amorphous InGaZnO4, In atom (with a share of the trapped electrons; neighbours O at 2.06, 2.31, 2.31 and 2.38 Å; nearest metal Zn at 2.86 Å; 1.63 Å from the defect) at an O vacancy (charge 0; the missing O was bonded to 3 In and 1 Zn; nearest metals Zn at 1.6 Å, In at 1.6 Å, In at 2.3 Å, In at 2.5 Å and Ga at 3.6 Å); LAK on r²SCAN geometries (remark: such values missed their lab check, which had only other elements; a learned potential made the glass); quadrupole coupling C_Q of ¹¹⁵In: -327 MHz; field-gradient asymmetry η: 0.55